Relaxed structures from a DFT study of Sn on In's site at the P core of the 30° Shockley partial in InP (F-43m)

They can include metastable forms and reference structures, such as a clean host or a free molecule. Learned potentials proposed many of the starting structures, and made any amorphous part.

The defect in the dipole's cell (In287P288Sn, charge +1), relaxed in r2SCAN:
576
Lattice="22.3452 -20.4671 0.9988 21.172 20.4671 -0.9253 0 0 16.707" pbc="T T T"
P 13.006 9.788 -0.403
In 27.55 7.216 -0.256
P 27.513 9.774 -0.256
In 15.436 10.633 -0.273
In 29.907 10.638 -0.341
P 17.897 6.392 -0.226
P 25.143 6.373 -0.195
In 20.32 7.23 -0.191
P 20.285 9.784 -0.205
In 22.7 10.628 -0.202
P 15.467 13.192 -0.247
P 22.699 13.185 -0.161
In 17.891 14.043 -0.17
In 25.104 14.033 -0.197
In 25.222 3.817 -0.136
P 17.965 16.6 -0.075
P 25.13 16.59 -0.111
In 20.387 17.47 -0.053
In 22.945 0.414 0.021
In 15.889 0.465 0.042
P 13.523 -0.478 0.13
In 27.999 -2.98 0.234
In 13.547 -3.069 0.3
P 30.53 -7.229 0.392
P 32.976 -3.742 0.369
In 11.175 -6.582 0.484
In 32.95 -6.32 0.485
P 11.22 -4.056 0.492
P 8.735 -7.283 0.621
In 6.344 -3.014 0.739
In 35.417 -2.926 0.851
P 6.415 -0.446 0.883
In 4.069 0.467 1.002
P 42.965 -0.44 1.104
In 40.569 0.425 1.17
P 4.408 3.003 1.25
P 35.621 -0.395 1.282
In 6.848 3.848 1.304
P 6.919 6.397 1.422
In 35.926 3.884 1.519
P 9.973 -0.633 1.613
P 35.969 6.437 1.559
In 9.355 7.209 1.619
P 11.91 2.902 1.728
P 33.521 3.126 1.69
In 31.146 7.283 1.703
P 31.129 9.832 1.731
In 11.796 10.676 1.666
P 14.241 6.376 1.767
P 28.762 6.385 1.827
P 16.652 9.784 1.826
In 26.314 10.625 1.839
In 14.346 3.828 1.855
In 28.828 3.823 1.888
P 21.527 6.378 1.904
In 16.673 7.229 1.853
In 23.941 7.224 1.893
P 23.905 9.78 1.884
In 19.075 10.632 1.882
P 19.091 13.19 1.922
P 26.307 13.185 1.877
In 21.505 14.043 1.937
P 31.264 -0.455 1.978
P 19.188 2.977 1.954
P 26.428 2.968 1.957
In 21.606 3.825 1.969
P 21.565 16.602 2.032
In 23.973 17.467 2.004
P 24.175 -0.442 2.108
Sn 12.234 0.397 2.103
In 19.364 0.43 2.13
In 26.578 0.414 2.07
P 16.958 -0.432 2.178
P 19.53 -17.482 2.3
In 21.935 -16.618 2.252
P 22.005 -14.06 2.337
In 24.418 -13.208 2.342
In 21.998 -6.394 2.338
P 21.931 -3.838 2.261
In 17.118 -2.989 2.295
In 24.346 -2.993 2.269
In 33.509 0.659 2.333
In 17.199 -13.194 2.398
P 24.445 -10.65 2.372
P 17.202 -10.638 2.426
In 19.61 -9.796 2.376
In 26.864 -9.804 2.417
P 19.585 -7.239 2.356
P 26.856 -7.247 2.384
In 14.755 -6.421 2.447
P 14.721 -3.855 2.405
P 29.233 -3.839 2.356
In 31.653 -2.951 2.394
In 29.279 -6.395 2.461
In 9.968 -3.131 2.486
P 31.729 -10.687 2.563
In 12.374 -9.826 2.567
P 12.357 -7.27 2.61
P 34.164 -7.219 2.601
In 7.533 -6.438 2.718
In 36.599 -6.397 2.829
P 7.561 -3.877 2.779
In 7.786 0.459 2.834
P 36.659 -3.84 2.921
In 39.105 -3.007 3.02
P 2.978 -0.439 3.105
P 39.372 -0.459 3.24
In 0.586 0.436 3.164
In 36.98 0.374 3.352
P 8.132 2.946 3.38
P 37.099 2.959 3.572
P 10.591 6.299 3.723
In 34.773 7.265 3.665
In 10.583 3.721 3.771
In 32.38 3.985 3.806
P 32.344 6.514 3.795
In 13.005 7.217 3.84
P 13.007 9.786 3.773
In 29.924 10.653 3.832
In 27.558 7.234 3.917
P 27.524 9.792 3.919
In 15.433 10.639 3.904
P 15.455 13.2 3.931
P 15.539 2.978 3.983
P 30.035 2.966 3.964
In 17.974 3.827 4.031
In 25.221 3.822 4.038
P 17.891 6.378 3.954
P 25.152 6.378 3.979
In 20.314 7.226 3.988
P 20.287 9.782 3.971
In 22.702 10.633 3.975
P 22.714 13.192 4.014
In 17.88 14.043 4.012
In 25.122 14.048 3.98
In 30.123 0.386 4.106
P 22.817 2.97 4.064
P 17.944 16.599 4.115
P 25.188 16.612 4.063
In 20.362 17.465 4.129
P 27.731 -0.453 4.197
P 20.583 -0.438 4.207
In 15.69 0.441 4.218
In 22.98 0.419 4.188
P 23.131 -17.473 4.339
In 25.547 -16.609 4.344
In 20.727 -2.991 4.345
P 13.213 -0.421 4.333
In 18.317 -16.629 4.397
P 25.627 -14.053 4.436
In 20.795 -13.209 4.431
P 23.208 -7.243 4.435
In 18.382 -6.399 4.448
P 18.323 -3.842 4.379
P 25.564 -3.846 4.377
In 27.985 -2.995 4.419
P 18.388 -14.065 4.474
In 28.048 -13.202 4.503
P 20.812 -10.649 4.463
P 28.091 -10.643 4.517
In 16.002 -9.804 4.527
In 23.226 -9.8 4.457
P 15.978 -7.248 4.519
In 25.628 -6.401 4.462
P 32.991 -3.73 4.543
In 13.471 -3.012 4.456
P 13.602 -10.656 4.623
In 30.519 -9.794 4.63
P 30.534 -7.224 4.568
In 11.113 -6.373 4.674
In 32.954 -6.311 4.66
P 11.057 -3.77 4.697
P 8.731 -7.256 4.798
In 6.427 -3.002 4.912
In 35.458 -2.969 5.022
P 6.732 -0.441 5.014
In 4.281 0.431 5.145
In 33.595 0.652 5.132
P 42.885 -0.442 5.294
In 40.493 0.429 5.373
P 4.443 2.984 5.415
P 35.842 -0.472 5.485
In 6.874 3.828 5.474
P 6.933 6.385 5.584
In 35.953 3.894 5.678
P 35.977 6.444 5.741
In 9.365 7.205 5.785
In 11.796 10.677 5.841
P 11.844 2.897 5.932
P 33.565 3.104 5.863
P 14.233 6.365 5.949
In 31.139 7.294 5.901
P 31.127 9.84 5.913
In 14.282 3.807 6.044
In 28.816 3.829 6.03
P 28.757 6.389 6
In 16.663 7.223 6.03
P 16.65 9.78 5.999
In 26.31 10.617 6.017
P 19.194 2.976 6.131
P 26.418 2.968 6.131
In 21.61 3.822 6.145
P 21.528 6.376 6.08
In 23.941 7.219 6.067
P 23.902 9.775 6.06
In 19.074 10.629 6.057
P 19.094 13.186 6.093
P 26.296 13.173 6.06
In 21.508 14.044 6.108
P 31.47 -0.383 6.181
P 21.572 16.602 6.195
In 23.979 17.477 6.161
P 16.958 -0.437 6.273
P 24.147 -0.446 6.302
In 19.362 0.427 6.264
In 26.54 0.414 6.272
In 21.92 -16.614 6.432
P 21.926 -3.84 6.448
In 17.105 -2.991 6.45
P 19.513 -17.479 6.477
P 21.999 -14.056 6.514
In 24.411 -13.197 6.521
P 24.446 -10.64 6.548
P 19.582 -7.237 6.543
In 21.995 -6.395 6.521
P 14.707 -3.847 6.525
P 29.26 -3.816 6.53
In 24.341 -2.996 6.452
In 17.206 -13.19 6.576
P 17.203 -10.635 6.612
In 19.612 -9.794 6.557
In 26.867 -9.794 6.597
P 26.867 -7.235 6.562
In 14.756 -6.412 6.601
In 29.292 -6.378 6.636
In 31.683 -2.906 6.57
In 12.063 0.422 6.571
P 31.732 -10.69 6.733
In 12.374 -9.831 6.703
P 12.36 -7.278 6.7
P 34.162 -7.218 6.777
In 7.522 -6.457 6.908
In 9.916 -3.106 6.925
In 36.596 -6.4 7.019
P 7.522 -3.907 7
P 36.647 -3.844 7.129
In 39.085 -2.992 7.209
P 3.004 -0.428 7.197
In 7.667 0.457 7.244
In 0.606 0.438 7.282
P 39.313 -0.441 7.464
In 36.92 0.453 7.607
P 8.088 2.971 7.584
P 9.914 -0.631 7.744
P 37.1 3.009 7.762
In 34.761 7.278 7.841
In 10.553 3.756 7.949
P 10.577 6.329 7.909
P 13.007 9.794 7.949
In 32.366 3.901 7.954
P 32.352 6.456 7.961
In 12.998 7.226 8.014
In 29.906 10.637 8.013
P 15.558 2.98 8.146
P 29.999 2.999 8.129
P 17.897 6.391 8.128
In 27.55 7.214 8.098
P 20.285 9.783 8.148
P 27.512 9.772 8.097
In 15.437 10.635 8.081
P 15.467 13.194 8.107
In 30.178 0.451 8.211
P 22.812 2.966 8.245
In 17.975 3.842 8.2
In 25.221 3.816 8.219
P 25.143 6.371 8.158
In 20.318 7.229 8.163
In 22.699 10.628 8.152
P 22.698 13.184 8.193
In 17.891 14.044 8.184
In 25.102 14.032 8.157
P 25.127 16.589 8.242
P 27.784 -0.436 8.344
P 17.965 16.601 8.279
In 20.387 17.47 8.301
P 20.529 -0.433 8.389
In 15.856 0.448 8.382
In 22.938 0.413 8.375
P 23.138 -17.474 8.504
In 25.556 -16.61 8.503
In 20.703 -2.985 8.521
P 13.517 -0.481 8.465
In 18.329 -16.618 8.584
P 25.632 -14.055 8.6
In 20.798 -13.205 8.612
P 20.819 -10.645 8.641
In 23.232 -9.797 8.637
P 23.216 -7.24 8.612
In 18.364 -6.391 8.626
In 25.635 -6.394 8.638
P 18.293 -3.832 8.555
P 25.577 -3.838 8.553
In 13.541 -3.039 8.641
In 27.999 -2.981 8.589
P 18.393 -14.057 8.655
In 28.057 -13.216 8.669
P 28.093 -10.653 8.691
In 15.983 -9.795 8.703
P 15.953 -7.233 8.696
P 30.531 -7.229 8.745
P 32.977 -3.741 8.722
P 13.574 -10.63 8.8
In 30.519 -9.801 8.803
In 11.173 -6.575 8.839
In 32.95 -6.319 8.838
P 11.223 -4.056 8.848
P 8.735 -7.286 8.975
In 6.34 -3.008 9.096
In 35.417 -2.926 9.204
P 6.389 -0.443 9.237
In 4.054 0.472 9.355
P 42.964 -0.439 9.459
In 40.568 0.425 9.524
P 35.622 -0.395 9.636
P 4.405 3.006 9.603
In 6.852 3.841 9.662
P 6.921 6.394 9.776
In 35.926 3.885 9.873
P 35.969 6.438 9.913
P 9.972 -0.638 9.986
P 33.522 3.127 10.044
In 9.357 7.214 9.971
In 11.796 10.679 10.019
P 11.895 2.923 10.067
P 14.247 6.388 10.118
In 31.146 7.283 10.056
P 31.129 9.831 10.085
In 14.304 3.835 10.198
In 28.827 3.822 10.242
P 28.762 6.384 10.181
In 16.673 7.234 10.206
In 23.939 7.221 10.247
P 16.655 9.789 10.179
P 23.903 9.778 10.237
In 19.077 10.635 10.236
In 26.311 10.622 10.193
P 26.303 13.18 10.23
P 31.264 -0.455 10.332
P 19.184 2.976 10.307
P 26.427 2.967 10.311
In 21.6 3.823 10.322
P 21.526 6.377 10.258
P 19.092 13.192 10.275
In 21.506 14.045 10.291
In 26.574 0.413 10.424
P 21.565 16.602 10.386
In 23.974 17.468 10.357
P 16.941 -0.427 10.53
P 24.17 -0.442 10.462
In 12.241 0.412 10.479
In 19.346 0.428 10.483
In 21.934 -16.617 10.606
P 21.926 -3.837 10.614
In 17.102 -2.981 10.648
In 24.342 -2.993 10.623
P 19.53 -17.482 10.653
P 22.006 -14.06 10.69
In 24.42 -13.208 10.696
P 24.446 -10.65 10.726
In 19.609 -9.793 10.729
P 19.582 -7.236 10.71
P 26.857 -7.247 10.738
In 21.995 -6.392 10.692
P 29.234 -3.841 10.71
In 31.654 -2.951 10.748
In 33.509 0.659 10.687
In 17.198 -13.191 10.752
P 17.2 -10.634 10.78
In 26.866 -9.805 10.771
In 14.75 -6.407 10.798
In 29.281 -6.397 10.814
P 14.707 -3.846 10.754
In 9.956 -3.106 10.829
P 31.729 -10.682 10.916
In 12.373 -9.825 10.92
P 12.356 -7.272 10.961
P 34.165 -7.216 10.955
In 7.529 -6.441 11.07
P 7.557 -3.887 11.131
In 36.599 -6.396 11.183
In 7.822 0.433 11.161
P 36.66 -3.838 11.275
In 39.106 -3.007 11.374
P 2.975 -0.439 11.462
In 0.585 0.437 11.52
P 39.374 -0.458 11.595
In 36.981 0.374 11.706
P 8.133 2.932 11.731
P 37.099 2.959 11.926
In 34.774 7.266 12.019
In 10.585 3.735 12.084
P 10.586 6.314 12.081
P 32.344 6.514 12.149
P 13.007 9.791 12.127
In 32.38 3.984 12.16
In 13.002 7.222 12.186
In 29.924 10.652 12.185
P 15.529 2.975 12.322
P 30.035 2.966 12.317
P 17.89 6.377 12.306
P 25.151 6.377 12.332
In 20.312 7.225 12.341
In 27.557 7.233 12.27
P 20.288 9.781 12.325
P 27.523 9.79 12.272
In 15.433 10.642 12.257
In 22.702 10.632 12.329
P 15.456 13.202 12.284
In 25.123 14.048 12.332
P 22.815 2.969 12.417
In 17.96 3.824 12.379
In 25.22 3.82 12.391
P 22.715 13.192 12.368
In 17.881 14.044 12.366
P 25.19 16.612 12.416
P 27.731 -0.454 12.549
In 22.973 0.418 12.541
In 30.123 0.386 12.459
P 17.945 16.6 12.469
In 20.364 17.465 12.483
P 20.574 -0.437 12.559
In 15.667 0.433 12.582
P 23.13 -17.473 12.692
In 25.546 -16.609 12.697
P 18.315 -3.838 12.73
P 25.564 -3.847 12.73
In 20.721 -2.989 12.698
P 13.227 -0.44 12.708
In 18.317 -16.628 12.751
P 18.388 -14.064 12.827
P 25.629 -14.053 12.79
In 20.795 -13.209 12.784
P 20.813 -10.648 12.815
In 23.227 -9.8 12.81
P 23.208 -7.243 12.788
In 18.378 -6.395 12.801
In 25.628 -6.401 12.815
In 13.474 -2.994 12.82
In 27.985 -2.995 12.772
In 28.05 -13.204 12.855
P 28.092 -10.644 12.871
In 16 -9.798 12.88
P 15.972 -7.242 12.872
P 30.535 -7.224 12.923
P 32.991 -3.73 12.897
P 13.601 -10.655 12.976
In 30.52 -9.796 12.985
In 11.111 -6.369 13.022
In 32.954 -6.312 13.014
P 11.059 -3.772 13.036
P 8.73 -7.259 13.149
In 6.429 -3.002 13.259
In 35.458 -2.969 13.375
P 6.742 -0.441 13.355
In 4.293 0.429 13.494
In 33.595 0.652 13.485
P 42.887 -0.442 13.651
In 40.495 0.429 13.729
P 35.842 -0.471 13.839
P 4.444 2.982 13.768
In 6.874 3.824 13.809
P 6.933 6.381 13.939
In 35.953 3.894 14.032
P 35.978 6.444 14.095
In 9.363 7.205 14.14
P 33.565 3.104 14.216
In 11.796 10.676 14.195
P 11.846 2.896 14.268
P 14.233 6.367 14.298
In 31.139 7.295 14.255
P 31.127 9.84 14.266
In 14.282 3.809 14.38
In 28.816 3.829 14.383
P 21.528 6.376 14.433
P 28.757 6.389 14.353
In 16.664 7.223 14.379
In 23.941 7.22 14.42
P 16.651 9.781 14.352
P 23.903 9.776 14.414
In 19.074 10.629 14.41
In 26.311 10.618 14.369
P 19.095 13.186 14.447
P 26.298 13.174 14.413
P 31.47 -0.383 14.534
P 19.192 2.975 14.479
P 26.418 2.968 14.484
In 21.608 3.822 14.497
In 21.509 14.044 14.462
P 21.575 16.603 14.55
In 23.982 17.476 14.513
P 16.956 -0.436 14.636
In 19.362 0.427 14.622
In 26.54 0.414 14.624
P 24.147 -0.447 14.652
P 19.513 -17.479 14.831
In 21.921 -16.615 14.786
P 21.926 -3.84 14.799
In 17.107 -2.99 14.807
In 24.34 -2.996 14.804
P 22 -14.057 14.867
In 17.206 -13.19 14.928
In 24.412 -13.198 14.874
P 24.446 -10.641 14.902
In 19.612 -9.794 14.909
In 26.867 -9.794 14.95
P 19.582 -7.237 14.893
P 26.866 -7.235 14.915
In 21.995 -6.395 14.873
P 14.708 -3.848 14.886
P 29.26 -3.817 14.883
In 31.683 -2.907 14.923
In 12.095 0.416 14.878
P 17.203 -10.634 14.964
In 14.756 -6.413 14.96
In 29.291 -6.378 14.99
P 31.731 -10.69 15.093
In 12.374 -9.83 15.056
P 12.358 -7.276 15.051
P 34.162 -7.219 15.132
In 7.525 -6.455 15.258
In 9.927 -3.115 15.26
In 36.596 -6.4 15.373
P 7.528 -3.903 15.351
P 36.647 -3.844 15.483
In 39.085 -2.993 15.563
P 3.016 -0.428 15.551
In 0.614 0.436 15.637
In 7.678 0.452 15.583
P 39.313 -0.441 15.818
P 8.078 2.967 15.934
In 36.92 0.453 15.96
P 9.945 -0.625 16.079
P 37.1 3.008 16.116
In 34.761 7.278 16.195
In 10.536 3.743 16.262
In 32.366 3.901 16.307
P 10.58 6.315 16.27
P 32.352 6.457 16.315
In 13.001 7.219 16.364
P 15.563 2.984 16.492
P 29.999 3 16.482
In 30.178 0.452 16.564
P 22.813 2.967 16.597
In 17.985 3.845 16.55
P 20.536 -0.434 16.742
P 27.784 -0.436 16.696
P 23.14 -17.475 16.858
In 18.329 -16.619 16.937
In 25.558 -16.612 16.855
P 18.3 -3.836 16.908
P 25.577 -3.838 16.905
In 20.709 -2.986 16.875
P 18.392 -14.057 17.007
P 25.631 -14.057 16.955
In 20.798 -13.205 16.964
In 28.055 -13.215 17.02
P 28.091 -10.653 17.044
P 20.819 -10.646 16.993
In 23.231 -9.797 16.989
P 23.216 -7.24 16.964
In 18.367 -6.395 16.98
In 25.635 -6.394 16.991
In 15.985 -9.799 17.057
P 15.957 -7.238 17.05
P 13.574 -10.629 17.153
In 30.517 -9.801 17.159
